1. amorphous Si3N4 with 4.3 NH2 and 4.3 NH per nm², reaction N-H* + Ru(EtCp)2 → N-Ru(EtCp)* + EtCpH (Ru(EtCp)2 = bis(ethylcyclopentadienyl)ruthenium), 1.16 nm² cell: r2SCAN+rVV10 (remark: one patch of a glass that a learned potential made; the slab has a lower form) H-C distance at the transition state (a bond that the reaction forms) 1.29 Å, Ru-N distance at the transition state (a bond that the reaction forms) 2.11 Å, N-H distance at the transition state (a bond that the reaction breaks) 1.43 Å, Ru-C distance at the transition state (a bond that the reaction breaks, shortest of 5) 2.17 Å, Ru-C distance at the transition state (a bond that the reaction breaks, longest of 5) 3.17 Å, lower bound on the transition state's imaginary frequency 1000 cm-1
2. clean Ru(0001) surface, reaction phenol → C6H5O* + H* (by C-H scission), slab cell with a surface area of 1.01 nm²: r2SCAN+rVV10 Bader charge of the reacting Ru atom at the transition state 0.10 e, Bader charge of the reacting C atom at the transition state -0.23 e, Bader charge of the reacting H atom at the transition state -0.06 e
3. amorphous InGaZnO4 of low density (4.75 g/cm³), Zn atom (bonded to 4 O at 1.90 to 2.10 Å), defect-free, quenched sample 1: HSE06 on r2SCAN geometries (remark: such values missed their lab check; a learned potential made the glass) quadrupole coupling C_Q of ⁶⁷Zn 27.2 MHz
4. ZnCl2 adsorbed on the Ni (111) facet: r2SCAN+rVV10//rev-vdW-DF2 (remark: the same calculation in rev-vdW-DF2 missed its lab check on binding energies; some starts fell apart, so it may be short-lived) harmonic free energy of adsorption at 10 Pa (200 °C) -0.93 eV, harmonic free energy of adsorption at 10 Pa (300 °C) -0.70 eV, harmonic free energy of adsorption at 10 Pa (400 °C) -0.47 eV